DFT results

With DFT-r2SCAN, we obtain for Y3Ta2N5O2 in I4/mmm (on the lattice of La3Ta2N5O2) a mean distance to the nearest neighbour of 2.171 Å and a mean distance from the Y site to its first shell of neighbours of 2.753 Å. Calculations on tetragonal Cu2SrO2 in I41/amd, tetragonal ((001) in-plane biaxial strain of +2%, no out-of-plane cell relaxation) with DFT-r2SCAN yield a mean distance to the nearest neighbour of 1.973 Å, a shortest distance from Sr to its first shell of neighbours of 2.477 Å and a longest distance from Sr to its first shell of neighbours of 2.783 Å. Calculations on antiperovskite SnCa3O in Pm-3m, cubic ((110) in-plane biaxial strain of +1.5%, no out-of-plane cell relaxation) with DFT-r2SCAN yield a mean distance to the nearest neighbour of 2.631 Å, a shortest distance from O to its first shell of neighbours of 2.431 Å and a longest distance from O to its first shell of neighbours of 2.450 Å. With r²SCAN+D3(BJ), we obtain for rhombohedral ZnCaAsI in R-3m, rhombohedral ([1-100], [0001] shear strain component = +3.6%) a mean distance to the nearest neighbour of 2.788 Å, a shortest distance from Zn to its first shell of neighbours of 2.539 Å and a longest distance from Zn to its first shell of neighbours of 2.569 Å. Calculations on tetragonal RhMn3Ti4 in P4/mmm, tetragonal (-4.5% uniaxial deformation along [110], cell otherwise fixed) with DFT-r2SCAN yield a mean distance to the nearest neighbour of 2.486 Å, a shortest distance from Mn to its first shell of neighbours of 2.448 Å and a longest distance from Mn to its first shell of neighbours of 2.594 Å. With DFT-r2SCAN, we obtain for rhombohedral Al4NiRh2 in R-3m, rhombohedral ((0001) in-plane biaxial strain of -4.5%, no out-of-plane cell relaxation) a mean distance to the nearest neighbour of 2.417 Å, a shortest distance from Al to its first shell of neighbours of 2.369 Å and a longest distance from Al to its first shell of neighbours of 2.962 Å. With DFT-r2SCAN, we obtain for trigonal Al3Ni2 in P-3m1, trigonal (with the lattice vectors of Rh2Al3) a mean distance to the nearest neighbour of 2.509 Å and a mean distance from the Ni site to its 11 nearest neighbours of 2.629 Å. Calculations on tetragonal BaSb4O6 in P4/mmm, tetragonal (with the lattice vectors of BaV4O6) with DFT-r2SCAN yield a mean distance to the nearest neighbour of 2.002 Å and a mean distance from the Sb site to its first shell of neighbours of 2.033 Å.